First-principles data

Formula; Method; Remark; Density of states within about 0.4 eV of the Fermi level [states/eV per atom]
face-centered cubic palladium; WC; doubtful; 1.626